Computed values

With PBEsol, we obtain for Cs6OTe2 (space group P-3m1) a m<sub>e</sub>* of 0.30 m₀.
Calculations on Cd<sub>2</sub>Mg<sub>3</sub>ZnSe<sub>6</sub> (space group P1) with PBEsol yield a m<sub>e</sub>* of 0.13 m₀.
With LDA, we obtain for Zn<sub>3</sub>As<sub>2</sub>O<sub>8</sub> (space group P-1) a m<sub>e</sub>* of 0.33 m₀.
With r2SCAN+rVV10, we obtain for CdGe<sub>3</sub>I<sub>8</sub> (space group R-3m) a m<sub>e</sub>* of 0.34 m₀.
Calculations on Ga2AlN2P (space group Cm) with PBEsol (remark: doubtful: the gap is so narrow that the bands may be inverted) yield a m<sub>e</sub>* of 0.34 m₀.
Calculations on Sr<sub>2</sub>CaO<sub>3</sub> (space group P-3m1) with HLE17 yield a m<sub>e</sub>* of 0.61 m₀.
Calculations on HgZn<sub>3</sub>Se<sub>3</sub>Te (space group Pmm2) with AM05+U yield a m<sub>e</sub>* of 0.06 m₀.
Calculations on VNO (space group I4<sub>1</sub>md) with MS0 yield a m<sub>e</sub>* of 0.48 m₀.
With r²SCAN, we obtain for Pb<sub>6</sub>S<sub>5</sub>Te (space group C2/m) (remark: doubtful) a m<sub>e</sub>* of 0.17 m₀.
With PBEsol, we obtain for NaAg2AlF6 (space group Fm-3m) a m<sub>e</sub>* of 0.46 m₀.
Calculations on InAl<sub>2</sub>SbAs<sub>2</sub> (space group Cm) with r²SCAN yield a m<sub>e</sub>* of 0.10 m₀.
With HSE06+D3(BJ), we obtain for SiGe<sub>3</sub>S<sub>6</sub>Se<sub>2</sub> (space group P1) a m<sub>e</sub>* of 0.67 m₀.
With HSE06, we obtain for KNaPH (space group P3m1) a m<sub>e</sub>* of 0.29 m₀.
With r²SCAN, we obtain for SrPbBrCl3 (space group Pmm2) a m<sub>e</sub>* of 0.44 m₀.
With rVV10, we obtain for Li<sub>2</sub>H<sub>6</sub>S<sub>3</sub>O (space group Cm) a m<sub>e</sub>* of 0.54 m₀.
Calculations on Na2CdSnBr6 (space group R3) with PBEsol yield a m<sub>e</sub>* of 0.65 m₀.
With GFN1-xTB (tight binding), we obtain for SnSi<sub>4</sub>C<sub>5</sub> (space group P3m1) a m<sub>e</sub>* of 0.75 m₀.
Calculations on In<sub>3</sub>GaAlN<sub>5</sub> (space group R3m) with vdW-DF yield a m<sub>e</sub>* of 0.08 m₀.
Calculations on Na<sub>6</sub>OS<sub>2</sub> (space group P-3m1) with r²SCAN yield a m<sub>e</sub>* of 0.30 m₀.
Calculations on ScAuO<sub>2</sub> (space group R-3m) with mBJ yield a m<sub>e</sub>* of 0.67 m₀.
With r2SCAN+rVV10, we obtain for Hf2GeSiO8 (space group C2/m) a m<sub>e</sub>* of 0.43 m₀.
With r²SCAN, we obtain for Ba2Ca2BiTe2Br (space group I4/mmm) (remark: doubtful) a m<sub>e</sub>* of 0.38 m₀.
With r2SCAN+SOC, we obtain for Ca2C3 (space group C2/m) (remark: doubtful) a m<sub>e</sub>* of 0.55 m₀.
Calculations on BaSr<sub>3</sub>Ca<sub>2</sub>O<sub>6</sub> (space group C2/m) with r2SCAN+D3(BJ) (remark: doubtful) yield a m<sub>e</sub>* of 0.54 m₀.